First-principles data

compound  symmetry  case  functional  remark  result
In₂AlMgSr₂  Cm, No. 8  uniaxial strain ε = +0.75% along [010]  r2SCAN meta-GGA  -  lowest optical phonon at the zone centre (negative if imaginary) 65.05 cm⁻¹
ilmenite-type MnSnO3  R-3  -  r2SCAN meta-GGA  not the ground state  magnetic moment 1.00 μB/atom
InZn4Al2  C2/m  -  DFT (PBEsol)  -  density 6.126 g/cm³; mean distance to the nearest neighbour 2.645 Å; lattice constant a 8.366 Å; lattice constant b 6.579 Å; lattice constant c 5.397 Å; β of the conventional cell 128.3 °
lime (CaO)  -  under uniaxial strain of +3% in the [110] direction, other dimensions fixed  rigid-ion Morse (force field)  -  lowest optical phonon at the zone centre (negative if imaginary) 339.2 cm⁻¹
Al₂Te₃  Imm2, No. 44  -  DFT (PBEsol)  -  volume 31.1 Å³/atom
ordered In₀.₂₅Ga₀.₇₅Sb₀.₅As₀.₅  R3m, No. 160  -  vdW-DF2  -  density of states within about 0.2 eV of the Fermi level 0.066 states/eV per atom
Al₂Ga₅PAs₆  R3m, No. 160  -  PET-OMAD-S+D3(BJ) (machine-learned potential)  without LO-TO splitting  highest zone-center phonon 382 cm-1
Mg₂C₃  C2/m, No. 12  biaxially strained by +3% in the (100) plane  DFT (PBEsol)  -  calculated smallest direct gap 1.908 eV
Pb3Zr2SnO9  P3m1  -  r2SCAN meta-GGA  -  volume 14.4 Å³/atom
KAg2YCl6  R-3  -  r2SCAN meta-GGA  -  lattice constant a 6.824 Å; lattice constant c 22.30 Å; density 3.083 g/cm³; mean distance to the nearest neighbour 2.716 Å
GaAuS₂  I4̄2d, No. 122  same cell size and shape as AgGaS₂  r2SCAN meta-GGA  without LO-TO splitting  highest zone-center phonon 346 cm-1
PdMo₂Te₃Se₃  R3, No. 146  -  MS-PBEl  doubtful: it includes the strain energy of another functional's geometry  formation energy -0.10 eV/atom